compound & space group & case & theory & remark & result \\
\hline
In-Ga-Zn oxide (amorphous, 3:1:2 metal atomic ratio) & - & In atom (bonded to 5 O at 2.09 to 2.34 Å), quenched, defect-free, sample ID 5 & LAK on r2SCAN geometries & such values missed their lab check, which had only other elements; a learned potential made the glass; the sign means little, as η is near 1 & quadrupole coupling C_Q of ¹¹⁵In 170 MHz \\
surface obtained by adding 1.0 Cl atoms per nm² to bare Cu(100) & - & recoil ejection of Cl from the surface, PKA: outermost Cl with 4 Cl–Cu bonds to the surface, direction: outward normal, cell: 1.01 nm², temperature: 0 K & DFT (r2SCAN) & this method missed its lab check on differences between elements' cohesive energies & frozen-atom removal energy (to take neutral Cl far away with every atom frozen) 3.60 eV \\
Cu2O(100) with bridging OH at an areal density of 5.6/nm², standing in for copper's native oxide & - & reaction OH* + EtOH → OEt* + H2O (EtOH = ethanol), 1.43 nm² supercell & rev-vdW-DF2//r2SCAN+rVV10 & r2SCAN+rVV10 missed its lab check on barriers; a lower path may exist & activation barrier (from the adsorbed state) 0.74 eV; transition-state energy (relative to the separated reactants) 0.07 eV \\
Si-doped polar orthorhombic (Pca2_1) ZrO2 with Si on 6.25% of the cation sites and uncompensated vacancies on 1.56% of the O sites & - & zero external stress, one Zr30Si2O63 SQS supercell, one domain, index 1 for the long axis and 3 for the polar axis, pointing along P relative to fluorite & DFT (r2SCAN) & not checked against measurements & piezoelectric constant d33 -2.6 pm/V; piezoelectric constant d31 -4.4 pm/V; piezoelectric constant d32 -1.5 pm/V; piezoelectric constant d15 -5.4 pm/V; piezoelectric constant d24 9.9 pm/V; piezoelectric constant d33,f of a clamped film (along c) -4.19 pm/V \\
amorphous InGaZnO4 & - & O atom (bonded to 2 In and 1 Ga; 2.54 Å from the defect) at an O vacancy (charge +2; the missing O was bonded to 2 In and 2 Zn; nearest metals Zn at 2.1 Å, In at 2.3 Å, In at 2.4 Å, Zn at 2.6 Å and Ga at 3.2 Å) & LAK on r2SCAN geometries & such values missed their lab check; a learned potential made the glass & quadrupole coupling C_Q of ¹⁷O 3.81 MHz \\
a-HfO2 with an OH site density of 6.7 sites/nm² & - & tetrakis(tert-butoxo)hafnium adsorbed on a full inhibitor layer of butanethiol (bound by BuSH + OH* → C4H9S* + H2O; 3.3 per nm²), less one molecule per cell,, 1.19 nm² supercell & transition-state theory on optB88-vdW//r2SCAN+rVV10 & not checked against measurements; crowded by its periodic images; one patch of a glass that a learned potential made; with estimated vibrations & Arrhenius activation energy of molecular desorption (250 °C) 1.32 eV; log10 of the rate constant of molecular desorption in s⁻¹ (150 °C) 5.1; log10 of the rate constant of molecular desorption in s⁻¹ (250 °C) 8.1; log10 of the rate constant of molecular desorption in s⁻¹ (350 °C) 10.2 \\
alpha-quartz SiO2 & P3_221 & Si vacancy, μ_tot(q = 0) = 0 μB, μ_tot(q = -1) = 1 μB, q = -1 in a metastable atomic configuration & HISS & a lower electronic state was found; one charge is never the lowest (negative U); such values missed their lab check & relaxation energy (charge 0, from the geometry of charge -1) 4.22 eV \\
gas-phase abstraction Cu(acac)2 + OH → Cu(CH3C(O)CHC(CH2)O)(acac) + H2O & - & acac: acetylacetonate & transition-state theory with Eckart tunneling on ωB97M-V//ωB97X-D3(BJ) & not checked against measurements & log10 of the rate constant in cm³ molecule⁻¹ s⁻¹ (100 °C, high-pressure limit) -12.5; log10 of the rate constant in cm³ molecule⁻¹ s⁻¹ (200 °C, high-pressure limit) -12.5; log10 of the rate constant in cm³ molecule⁻¹ s⁻¹ (300 °C, high-pressure limit) -12.5; log10 of the rate constant in cm³ molecule⁻¹ s⁻¹ (400 °C, high-pressure limit) -12.5 \\
Ru(0001) with 4.0 O per nm² on its terrace & - & etch step *RuO + *O → RuO2(g) (the Ru is an adatom, and takes O from the terrace), 1.01 nm² cell & rev-vdW-DF2//r2SCAN+rVV10 & not checked against measurements; a structure isn't fully relaxed; its electronic state is in doubt; the open-shell product is less sure & reaction energy (to the separated products) 4.37 eV; desorption energy of the gaseous product 4.19 eV; desorption energy of the gaseous product (from its lowest adsorbed form found) 4.85 eV \\
4H-SiC & - & P-C pair (P_Si–C_i), 4H polytype, charge 0, spin 1/2, on the hexagonal site of Si, about Cs symmetry, nucleus: Si with 5 C at 1.86 to 2.21 Å, 2.21 Å from the atom with the most spin, mean of 2 alike & PBEsol on HSE06 geometries & - & net spin on the atom (in its Voronoi cell) 0.036 electrons \\
gaseous MoO(OiPr)4 & - & - & PBE0-D3(BJ) & - & shortest Mo-O distance (centre to ligand) 1.667 Å; longest Mo-O distance (centre to ligand) 1.903 Å; intrinsic atomic orbital charge on the central Mo 1.86 e; Bader charge on the central Mo 2.81 e \\
gaseous TaCl3(OtBu)⁻ & - & singlet, anion of: (tert-butoxo)trichlorotantalum & r2SCAN-D4//ωB97X-D3(BJ) & - & electronic energy of the triplet relative to the singlet 0.17 eV \\
thermal ALD of Ir on Ir(111) from IrH(PF3)4, then O2, then NH3 & - & doses: 10 Pa for 2 s then 100 Pa for 10 s then 100 Pa for 10 s, with 5 s purges & a mean-field microkinetic model on r2SCAN+rVV10//rev-vdW-DF2 (worse than guessing on published processes) & this model missed its lab check; the window has gaps; near this end, growth that counts as self-limited may still rise with the dose & highest temperature of the ALD window (scanned from 50 to 400 °C) 175 °C \\
Ge(100) slab with N surface coverage of 1.6 atoms per square nanometre, built from the bare p(2×2) surface with buckled dimers & - & 1.28 nm² surface cell & r2SCAN+rVV10 & a rebuilt layer, which a real surface needn't reach; this method missed its lab check on level shifts & shift of the vacuum level from the unmodified surface (against the potential deep in the slab) -0.04 eV \\
gas-phase dissociation NEtMe2 → NEtMe + CH3 & - & parent molecule: ethyldimethylamine & PBE0-D3(BJ)//ωB97X-D3(BJ) & not checked against measurements & bond dissociation energy at 0 K 3.11 eV \\
process e⁻ + GaCl3(OH2) → GaCl2(OH2)⁻ + Cl (DEA, gas phase, product anion as loosely associated fragments) & - & - & PBE0-D3(BJ)//ωB97X-D3(BJ) & not checked against measurements & thermochemical threshold energy at 0 K 1.35 eV \\